Compound & Symmetry & Method & Formation enthalpy [eV per atom] \\
\hline
KCu3Ni3ScP8O28 & P2 & r²SCAN+U & -2.22 \\
La2NF & Fd-3m & r²SCAN & -2.28 \\
silicon monoselenide & Cmc2_1 & vdW-DF-cx & -0.26 \\
tantalum(V) oxybromide & C2/m & r²SCAN+rVV10 & -1.65 \\
Hg2Ti3B4 & Immm & r²SCAN & -0.66 \\
Ti2FeIn2 & I4/mmm & r²SCAN & -0.10 \\
Ta5Tm6C11 & P2/m & r²SCAN & -0.71 \\
Al2Li8S7 & P-1 & r²SCAN & -1.45 \\